Simulation summary

| Compound | Space group | System | Functional | D_calc [g/cm3] | Cohesive energy [eV per atom] |
|---|---|---|---|---|---|
| potassium beryllium sulfide (K2Be3S4) | Ibam, No. 72 | treated as non-magnetic | PBE | 2.24 | 3.93 |